Calculated properties

Formula; Symmetry; System; Theory; Result
tetragonal AuBa₂; I4/mcm; -; r2SCAN meta-GGA; average DOS within approximately ±0.4 eV of the Fermi level 0.939 states/eV per atom
monoclinic ZrSeTe; Cm; As dopant on a Te site (site 1 of 4), 1/12 substitution; r²SCAN+D3(BJ); average DOS within approximately ±0.4 eV of the Fermi level 0.167 states/eV per atom
RuI3; P-31m; -; r²SCAN+rVV10; "average DOS within approximately ±0.4 eV of the Fermi level 0.847 states/eV per atom; spin polarisation near the Fermi level -50.74 %; largest local magnetic moment (spin contribution) 0.630 Bohr magnetons"
NbVIr6; P-6m2; -; DFT-LDA; average DOS within approximately ±0.4 eV of the Fermi level 0.478 states/eV per atom